crystal, space group, system, functional, density of states N(E) averaged over approximately E_F ± 0.2 eV [states/eV per atom]
CaSb2, No. 11, "(010) slab, slab thickness = 4.3 Å", PW91, 0.933